Within PBEsol, LiSeSbS (Pm) is found to have an average distance from the Sb site to its first coordination shell of 2.385 Å.

Zn2Ba3Sb4 (C2/m) was studied in r2SCAN, where its average distance from the Sb site to its first coordination shell equals 2.796 Å.

Within r2SCAN, Ca3Cd2Sb4 (C2/m) is found to have an average distance from the Sb site to its first coordination shell of 3.079 Å.

Within HSE06, Sr2Sb2O2S3 (C2/m) is found to have an average distance from the Sb site to its first coordination shell of 1.939 Å.

AlInBSb3 (Cm) was studied in r2SCAN (remark: doubtful: the result may have an error that comes from the set-up or the analysis), where its average distance from the Sb site to its first coordination shell equals 2.494 Å.